According to GGA-PBEsol, HfTiCN (space group R-3m, #166) has an electronic density of states near the Fermi level (within about 0.2 eV) of 0.314 states/eV per atom.
At the rVV10 level, the (001) surface of epsilon-Ti2N (space group P42/mnm) (7.5 Å film) shows an electronic density of states near the Fermi level (within about 0.2 eV) of 1.034 states/eV per atom.
At the GGA-PBEsol level, Ni2TiBaSb2 (space group R3m, #160) shows an electronic density of states near the Fermi level (within about 0.2 eV) of 0.431 states/eV per atom.
According to DFT-LDA, IrRu (space group C2/m, #12) has an electronic density of states near the Fermi level (within about 0.2 eV) of 0.898 states/eV per atom and a mean Fermi velocity ⟨v_F⟩ of 6.599 10⁵ m/s.
According to GGA-PBE, B20 NiSi(001) surface (11.3 Å thick layer) has an electronic density of states near the Fermi level (within about 0.2 eV) of 0.363 states/eV per atom.
According to GGA-PBE, the (111) surface of Co (space group Fm-3m) (6.1 Å film) has an electronic density of states near the Fermi level (within about 0.2 eV) of 1.310 states/eV per atom, a spin polarization near the Fermi level of -78.19 % and a largest local magnetic moment (spin contribution) of 1.699 Bohr magnetons.
At the GGA-PBEsol level, ordered W0.5Mo0.5Si2(110) surface (space group P4/mmm, #123) (4.5 Å thick layer) shows an electronic density of states near the Fermi level (within about 0.2 eV) of 0.698 states/eV per atom.
According to GGA-PBEsol, delta-TiH2(110) surface (space group Fm-3m, #225) (14.1 Å thick layer) has an electronic density of states near the Fermi level (within about 0.2 eV) of 0.552 states/eV per atom.
According to GGA-PBE, Ni2CoSi6(100) surface (space group I4/mmm, #139) (7.6 Å thick layer) has an electronic density of states near the Fermi level (within about 0.2 eV) of 0.261 states/eV per atom.
According to r²SCAN, a (010) film of MoTi (roughly 9 Å in thickness, corresponding to a {110} face of the cubic parent) has an electronic density of states near the Fermi level (within about 0.2 eV) of 1.063 states/eV per atom.
At the GGA-PBEsol level, NaCl-type ScS(110) surface (3.6 Å thick layer) shows an electronic density of states near the Fermi level (within about 0.2 eV) of 1.006 states/eV per atom.
According to GGA-PBE, anti-CdI2-type Ti2O(11-20) surface (space group P-3m1, #164) (7.4 Å thick layer) has an electronic density of states near the Fermi level (within about 0.2 eV) of 0.917 states/eV per atom.
At the GGA-PBE level, bcc Ta(111) surface (4.8 Å thick layer) (remark: doubtful) shows an electronic density of states near the Fermi level (within about 0.2 eV) of 0.916 states/eV per atom.
According to GGA-PBEsol, a (001) film of ordered PtGe0.5Si0.5 (approximately 7 Å thick, indexed in the ordered unit cell, with Pb on the outermost Ge sites) has an electronic density of states near the Fermi level (within about 0.2 eV) of 0.386 states/eV per atom.
According to r²SCAN, NbTa2C3(001) surface (space group Immm, #71) (14.1 Å thick layer) has an electronic density of states near the Fermi level (within about 0.2 eV) of 0.372 states/eV per atom.
According to r²SCAN, TiTa2C3(001) surface (space group Immm, #71) (14.0 Å thick layer) has an electronic density of states near the Fermi level (within about 0.2 eV) of 0.303 states/eV per atom.
According to r²SCAN, MoWTaSi6(100) surface (space group Fmm2, #42) (6.8 Å thick layer) has an electronic density of states near the Fermi level (within about 0.2 eV) of 0.730 states/eV per atom.
At the DFT-LDA level, a sheet of HgPBr (space group Cm) (1 layer) (remark: doubtful) shows an electronic density of states near the Fermi level (within about 0.2 eV) of 0.058 states/eV per atom.
At the r²SCAN level, the (001) surface of ThPd (space group Pnma) (11.6 Å film) shows an electronic density of states near the Fermi level (within about 0.2 eV) of 1.001 states/eV per atom.
According to DFT-LDA, a sheet of SbVSe4 (space group P2/m, #10) (1-layer) (remark: doubtful: the cell's symmetry or starting geometry may have kept it from a lower structure) has an electronic density of states near the Fermi level (within about 0.2 eV) of 0.508 states/eV per atom, a spin polarization near the Fermi level of 24.63 % and a largest local magnetic moment (spin contribution) of 0.213 Bohr magnetons.
According to rev-vdW-DF2, the (10-10) surface of Ta2Nb2BC (space group P-3m1) (10.8 Å film) has an electronic density of states near the Fermi level (within about 0.2 eV) of 0.710 states/eV per atom.
At the DFT-LDA level, a sheet of 1T-CrTe2 (2-layer stack) shows an electronic density of states near the Fermi level (within about 0.2 eV) of 0.646 states/eV per atom, a spin polarization near the Fermi level of 48.62 % and a largest local magnetic moment (spin contribution) of 3.236 Bohr magnetons.
According to r2SCAN+rVV10, MoGeSi(010) surface (space group Fdd2, #43) (11.0 Å thick layer) has an electronic density of states near the Fermi level (within about 0.2 eV) of 0.564 states/eV per atom.
At the optB88-vdW level, rhombohedral Bi(11-20) surface (space group R-3m, #166) (13.7 Å thick layer) shows an electronic density of states near the Fermi level (within about 0.2 eV) of 0.287 states/eV per atom.
According to WC, Cd2SSe (space group P4/mmm) (remark: doubtful) has an electronic density of states near the Fermi level (within about 0.2 eV) of 0.122 states/eV per atom.
According to GGA-PBE, Si2C (space group Imm2, #44) has an electronic density of states near the Fermi level (within about 0.2 eV) of 0.139 states/eV per atom.
At the r²SCAN level, the (110) surface of Zr2CN (space group P4/mmm) (9.2 Å film) shows an electronic density of states near the Fermi level (within about 0.2 eV) of 0.174 states/eV per atom.
At the MS2 level, the (001) surface of Ta3Ge4Si2 (space group C2) (20.0 Å film) shows an electronic density of states near the Fermi level (within about 0.2 eV) of 0.532 states/eV per atom.
At the GGA-PBEsol level, AlMoB MAB phase (space group Cmcm, #63) shows an electronic density of states near the Fermi level (within about 0.2 eV) of 0.232 states/eV per atom.
At the GGA-PBEsol level, the (110) surface of B2 MgLi (space group Pm-3m) (9.7 Å film) shows an electronic density of states near the Fermi level (within about 0.2 eV) of 0.504 states/eV per atom.
At the r²SCAN level, alpha-LaC2(110) surface (11.2 Å thick layer) shows an electronic density of states near the Fermi level (within about 0.2 eV) of 0.359 states/eV per atom.
At the GGA-PBE level, the (10-10) surface of CoAl (space group R-3m) (5.5 Å film) shows an electronic density of states near the Fermi level (within about 0.2 eV) of 0.880 states/eV per atom, a spin polarization near the Fermi level of -35.19 % and a largest local magnetic moment (spin contribution) of 1.507 Bohr magnetons.